[r²SCAN (on a learned potential's structures, which DFT didn't relax again where its forces were small, with any size correction from that potential's own relaxations)] Mg3TeO6 (R3, #146): O vacancy migration barrier along the lowest-energy path = 1.92 eV
[r²SCAN+U (on a learned potential's structures, which DFT didn't relax again where its forces were small, with any size correction from that potential's own relaxations)] Fe4B6O13 (I-42m), ion: O, by: vacancy, directions: 1 (remark: here with no correction for the supercell's size): O vacancy migration barrier along the lowest-energy path = 0.58 eV
[r²SCAN+rVV10 (on a learned potential's structures, which DFT didn't relax again where its forces were small, with any size correction from that potential's own relaxations)] Sn2HfO4 (P2_1/c, #14), ion: O, by: vacancy, directions: 1: O vacancy migration barrier along the lowest-energy path = 0.33 eV
[r²SCAN+U (on a learned potential's structures, which DFT didn't relax again where its forces were small, with any size correction from that potential's own relaxations)] Ti2SnO6 (I41/amd), ion: O, by: vacancy, directions: 1 (remark: here with no correction for the supercell's size): O vacancy migration barrier along the lowest-energy path = 0.18 eV
[r²SCAN (on a learned potential's structures, which DFT didn't relax again where its forces were small, with any size correction from that potential's own relaxations)] K3SbO4 (P2/c, #13), ion: O, by: vacancy, directions: 1: O vacancy migration barrier along the lowest-energy path = 0.69 eV
[r²SCAN+U (on a learned potential's structures, which DFT didn't relax again where its forces were small, with any size correction from that potential's own relaxations)] CuCr2O4 (I41/amd), ion: O, by: vacancy, directions: 1: O vacancy migration barrier along the lowest-energy path = 1.41 eV
[r²SCAN+U (on a learned potential's structures, which DFT didn't relax again where its forces were small, with any size correction from that potential's own relaxations)] double perovskite MoMgBa2O6, ion: O, by: vacancy, directions: 1: O vacancy migration barrier along the lowest-energy path = 1.45 eV
[r²SCAN+U (on a learned potential's structures, which DFT didn't relax again where its forces were small, with any size correction from that potential's own relaxations)] α-Fe2O3 (R-3c, #167), ion: O, by: vacancy, directions: 1: O vacancy migration barrier along the lowest-energy path = 1.29 eV
[r²SCAN (on a learned potential's structures, which DFT didn't relax again where its forces were small, with any size correction from that potential's own relaxations)] rock-salt MnO (Fm-3m) (remark: here with no correction for the supercell's size): O vacancy migration barrier along the lowest-energy path = 1.49 eV
[r²SCAN (on a learned potential's structures, which DFT didn't relax again where its forces were small, with any size correction from that potential's own relaxations)] NaK2SbO4 (P2/c, #13), ion: O, by: vacancy, directions: 1: O vacancy migration barrier along the lowest-energy path = 0.45 eV
[r²SCAN (on a learned potential's structures, which DFT didn't relax again where its forces were small, with any size correction from that potential's own relaxations)] Cd5ZnO6 (C2/m): O vacancy migration barrier along the lowest-energy path = 1.11 eV
[r²SCAN+U (on a learned potential's structures, which DFT didn't relax again where its forces were small, with any size correction from that potential's own relaxations)] Ti3SnO8 (Cmmm) (remark: here with no correction for the supercell's size): O vacancy migration barrier along the lowest-energy path = 1.42 eV
[r²SCAN (on a learned potential's structures, which DFT didn't relax again where its forces were small, with any size correction from that potential's own relaxations)] MoSc6O12 (R-3, #148), ion: O, by: vacancy, directions: 1: O vacancy migration barrier along the lowest-energy path = 0.90 eV
[r²SCAN+U (on a learned potential's structures, which DFT didn't relax again where its forces were small, with any size correction from that potential's own relaxations)] MoLi4O5 (P-1, #2), ion: O, by: vacancy, directions: 1: O vacancy migration barrier along the lowest-energy path = 2.00 eV
[r²SCAN+rVV10 (on a learned potential's structures, which DFT didn't relax again where its forces were small, with any size correction from that potential's own relaxations)] Sn2ZrO4 (P2_1/c, #14), ion: O, by: vacancy, directions: 1: O vacancy migration barrier along the lowest-energy path = 0.33 eV
[r²SCAN (on a learned potential's structures, which DFT didn't relax again where its forces were small, with any size correction from that potential's own relaxations)] NiMg4O5 (Fdd2, #43), ion: O, by: vacancy, directions: 1: O vacancy migration barrier along the lowest-energy path = 0.54 eV
[r²SCAN (on a learned potential's structures, which DFT didn't relax again where its forces were small, with any size correction from that potential's own relaxations)] MgO: O vacancy migration barrier along the lowest-energy path = 2.25 eV
[r²SCAN (on a learned potential's structures, which DFT didn't relax again where its forces were small, with any size correction from that potential's own relaxations)] defect spinel Ti3Zn2O8: O vacancy migration barrier along the lowest-energy path = 0.79 eV
[r²SCAN (on a learned potential's structures, which DFT didn't relax again where its forces were small, with any size correction from that potential's own relaxations)] LaK2Sb3O10 (I4_1/amd, #141) (remark: here with no correction for the supercell's size): O vacancy migration barrier along the lowest-energy path = 2.91 eV
[r²SCAN (on a learned potential's structures, which DFT didn't relax again where its forces were small, with any size correction from that potential's own relaxations)] Bi2GeO5 (Cmc2_1, #36), ion: O, by: vacancy, directions: 1: O vacancy migration barrier along the lowest-energy path = 0.65 eV
[r²SCAN+rVV10 (on a learned potential's structures, which DFT didn't relax again where its forces were small, with any size correction from that potential's own relaxations)] brannerite-type Ti2ThO6, ion: O, by: vacancy, directions: 1 (remark: here with no correction for the supercell's size): O vacancy migration barrier along the lowest-energy path = 0.33 eV
[r²SCAN (on a learned potential's structures, which DFT didn't relax again where its forces were small, with any size correction from that potential's own relaxations)] Pd3SrO6 (Cmmm, #65): O vacancy migration barrier along the lowest-energy path = 1.69 eV
[r²SCAN+rVV10 (on a learned potential's structures, which DFT didn't relax again where its forces were small, with any size correction from that potential's own relaxations)] BiO2 (Pna2_1, #33), ion: O, by: vacancy, directions: 1 (remark: here with no correction for the supercell's size): O vacancy migration barrier along the lowest-energy path = 0.63 eV
[r²SCAN+U (on a learned potential's structures, which DFT didn't relax again where its forces were small, with any size correction from that potential's own relaxations)] Sc3MoO6 (R-3) (remark: here with no correction for the supercell's size): O vacancy migration barrier along the lowest-energy path = 1.27 eV